Calculated properties

Calculations on tetragonal MnFe5Ni [I4mm, no. 107] with DFT (PBEsol) (remark: doubtful) yield a lattice parameter a of 2.426 Å, a unit-cell parameter c of 25.47 Å, a crystal density of 8.704 g/cm³, a mean nearest-neighbour distance of 2.425 Å and a mean Ni–neighbor distance (12 nearest neighbors) of 2.462 Å.
With HSEsol, we obtain for orthorhombic Sr2HgAsSb(110) [Cmc2_1, no. 36] (film thickness 8.8 Å) (remark: doubtful: it includes the strain energy of another functional's geometry) a surface formation energy of 0.76 J m⁻².
With DFT (r2SCAN), we obtain for a neutral Co vacancy in IrCoCu2Al6 [P3m1] (40-atom cell, from the pure elements) a defect formation energy of 1.65 eV.
With PET-OMat-S (machine-learned potential), we obtain for MgGa2Al2 [I4/mmm] a mean atomic volume of 19.3 Å3/atom.
With hybrid DFT (HSE06), we obtain for trigonal LaZrSbO6(11-20) [P312, no. 149] (film thickness 5.4 Å) a VBM depth below vacuum of 7.56 eV.
With hybrid DFT (HSE06), we obtain for platinum incorporated on the nickel sublattice (PtNi) in rhombohedral Sc4Ni2ZnGa [R-3m, no. 166] (site fraction 1/8) a D(E) averaged from about 0.4 eV below to about 0.4 eV above E_F of 0.494 states/eV per atom.
With DFT-LDA, we obtain for cubic TiVCoAl(110) [F-43m, no. 216] (film thickness 4.2 Å) a largest local magnetic moment (spin contribution) of 1.907 μ_B.
Calculations on tetragonal TiRhPtZn(100) [I-4m2, no. 119] (film thickness 4.0 Å) with AM05 (remark: doubtful: it includes the strain energy of another functional's geometry) yield a surface formation energy of 2.42 J m⁻².